DFT results

amorphous gallium-zinc oxide (5:1 Ga:Zn), O atom (neighbours Ga at 1.84 Å (which has 4 O), Ga at 1.85 Å (4 O), Ga at 1.92 Å (5 O); 3.8 Å from the defect) at interstitial H (charge -1; as H on metal; nearest metals Ga at 1.6 Å, Ga at 2.6 Å, Ga at 2.7 Å, Ga at 2.8 Å and Zn at 2.9 Å) by HSE06 on r2SCAN geometries (remark: such values missed their lab check; a learned potential made the glass; usually not the lowest form at this charge) → C_Q (e²qQ/h) of ¹⁷O 6.44 MHz, quadrupole asymmetry parameter η 0.51